r²SCAN predicts that LiFe2Pd4Cu (R-3m) has a ΔH_f of -0.2 eV per atom.

r²SCAN predicts that AcOPZn (P4/nmm) has a ΔH_f of -2.1 eV per atom.

PBE predicts that B2BaSe4 (P4/nbm) has a ΔH_f of -0.7 eV per atom.

PBE gives antiperovskite Fe3GaN a ΔH_f of -0.2 eV per atom.